{"compound": "a-InGaZnO (In:Ga:Zn = 3:2:1)", "system": "O atom (bonded to 1 In, 1 Ga and 1 Zn; 3.33 Å from the defect) at interstitial H (charge -1; as H on metal; nearest metals In at 1.8 Å, In at 2.2 Å, Ga at 3.0 Å, Zn at 3.6 Å and In at 3.7 Å)", "method": "DFT (r2SCAN)", "remark": "such values missed their lab check; a learned potential made the glass; usually not the lowest form at this charge; includes a lasting rearrangement of the glass", "¹⁷O quadrupole coupling constant (C_Q) [MHz]": 6.11, "η (EFG)": 0.42}
{"compound": "amorphous In-Ga-Zn oxide (In:Ga:Zn = 1:3:6)", "system": "O atom (bonded to 1 In, 1 Ga and 1 Zn; 3.58 Å from the defect) at an O vacancy holding one H (charge -1; as H on metal; the missing O was bonded to 1 In, 1 Ga and 2 Zn; nearest metals Zn at 1.6 Å, Zn at 1.8 Å, Ga at 2.2 Å, In at 2.3 Å and Zn at 2.6 Å)", "method": "LAK on r²SCAN geometries", "remark": "such values missed their lab check; a learned potential made the glass; it may ionize in a larger cell; metals trap two of the electrons, and in HSE06 such forms are almost never as stable as charge +1", "¹⁷O quadrupole coupling constant (C_Q) [MHz]": 2.67}
{"compound": "amorphous Ga-Zn oxide (Ga:Zn = 5:1)", "system": "O atom (bonded to 2 Ga at 1.75 to 1.79 Å), defect-free, quenched sample 4", "method": "LAK on r²SCAN geometries", "remark": "such values missed their lab check; a learned potential made the glass; the sign means little, as η is near 1", "¹⁷O quadrupole coupling constant (C_Q) [MHz]": 4.27}
{"compound": "amorphous oxide of In and Zn in the atomic ratio 1:2", "system": "O atom (bonded to 1 In and 2 Zn; 2.87 Å from the defect) at an O vacancy with one H 2.9 Å away (charge -1; as H on metal; the missing O was bonded to 1 In and 3 Zn; the metals nearest to the vacant site are Zn at 1.5 Å, Zn at 1.6 Å, Zn at 1.9 Å, In at 2.7 Å and In at 2.9 Å)", "method": "DFT (r2SCAN)", "remark": "such values missed their lab check; a learned potential made the glass; metals trap two of the electrons, and in HSE06 such forms are almost never as stable as charge +1", "¹⁷O quadrupole coupling constant (C_Q) [MHz]": 4.45, "η (EFG)": 0.18}
{"compound": "a-InGaZnO (In:Ga:Zn = 2:1:2)", "system": "O atom (bonded to 1 In, 1 Ga and 2 Zn; 2.91 Å from the defect) at interstitial H (charge -1; as a hydroxyl; nearest metals Ga at 2.3 Å, Ga at 2.5 Å, Ga at 2.6 Å, Zn at 2.6 Å and In at 2.6 Å)", "method": "HSE06 on r²SCAN geometries", "remark": "such values missed their lab check; a learned potential made the glass; metals trap two of the electrons, and in HSE06 such forms are almost never as stable as charge +1; includes a lasting rearrangement of the glass; the sign means little, as η is near 1", "¹⁷O quadrupole coupling constant (C_Q) [MHz]": 4.11}
{"compound": "amorphous InGaZnO4 (cooled at 3 K/ps)", "system": "O atom (bonded to 1 In, 1 Ga and 1 Zn; 3.00 Å from the defect) at an O vacancy holding one H (charge -1; as H on metal; the missing O was bonded to 1 In, 1 Ga and 2 Zn; nearest metals Zn at 1.3 Å, Ga at 1.9 Å, Zn at 1.9 Å, In at 2.6 Å and Ga at 3.2 Å)", "method": "HSE06 on r²SCAN geometries", "remark": "such values missed their lab check; a learned potential made the glass; it may ionize in a larger cell; metals trap two of the electrons, and in HSE06 such forms are almost never as stable as charge +1", "¹⁷O quadrupole coupling constant (C_Q) [MHz]": 3.89}
{"compound": "a-InGaZnO (In:Ga:Zn = 1:4:1)", "system": "O atom (bonded to 1 Ga and 2 Zn at 1.83 to 1.97 Å), pristine, quenched model 8", "method": "r²SCAN with semicore states", "remark": "such values missed their lab check; a learned potential made the glass; the sign means little, as η is near 1", "¹⁷O quadrupole coupling constant (C_Q) [MHz]": 5.09}
{"compound": "amorphous In-Zn oxide (In:Zn = 2:1)", "system": "O atom (bonded to 3 In and 1 Zn at 1.98 to 2.27 Å), defect-free, quenched sample 6", "method": "LAK on r²SCAN geometries", "remark": "such values missed their lab check; a learned potential made the glass", "¹⁷O quadrupole coupling constant (C_Q) [MHz]": -2.83}
{"compound": "amorphous oxide of In and Ga in the atomic ratio 2:1", "system": "O atom (bonded to 1 In and 2 Ga; 3.02 Å from the defect) at an O vacancy holding one H (charge +1; as H on metal; the missing O was bonded to 2 In and 2 Ga; nearest metals Ga at 2.0 Å, In at 2.0 Å, In at 2.2 Å, Ga at 2.5 Å and Ga at 3.7 Å)", "method": "LAK on r²SCAN geometries", "remark": "such values missed their lab check; a learned potential made the glass", "¹⁷O quadrupole coupling constant (C_Q) [MHz]": 3.44}
{"compound": "a-InGaZnO (In:Ga:Zn = 3:1:2)", "system": "O atom (bonded to 1 In, 1 Ga and 1 Zn; 2.90 Å from the defect) at an O vacancy with one H 4.4 Å away (charge -1; as H on metal; the missing O was bonded to 3 In; the metals nearest to the vacant site are In at 1.5 Å, In at 2.2 Å, Ga at 2.5 Å, In at 2.7 Å and In at 3.5 Å)", "method": "HSE06 on r²SCAN geometries", "remark": "such values missed their lab check; a learned potential made the glass; it may ionize in a larger cell; metals trap two of the electrons, and in HSE06 such forms are almost never as stable as charge +1; includes a lasting rearrangement of the glass", "¹⁷O quadrupole coupling constant (C_Q) [MHz]": 3.89}
{"compound": "amorphous oxide of Ga and Zn in the atomic ratio 2:1", "system": "O atom (bonded to 2 Ga and 1 Zn; 2.54 Å from the defect) at interstitial H (charge -1; as H on metal; nearest metals Ga at 1.5 Å, Zn at 2.4 Å, Ga at 2.5 Å, Ga at 2.9 Å and Ga at 3.3 Å)", "method": "HSE06 on r²SCAN geometries", "remark": "such values missed their lab check; a learned potential made the glass; usually not the lowest form at this charge", "¹⁷O quadrupole coupling constant (C_Q) [MHz]": 3.53}
{"compound": "amorphous oxide of Ga and Zn in the atomic ratio 1:5", "system": "O atom (bonded to 1 Ga and 2 Zn; 2.91 Å from the defect) at an O vacancy holding one H (charge +1; as H on metal; the missing O was bonded to 1 Ga and 3 Zn; nearest metals Ga at 1.8 Å, Zn at 2.0 Å, Zn at 2.5 Å, Zn at 2.7 Å and Ga at 3.2 Å)", "method": "LAK on r²SCAN geometries", "remark": "such values missed their lab check; a learned potential made the glass", "¹⁷O quadrupole coupling constant (C_Q) [MHz]": 3.75}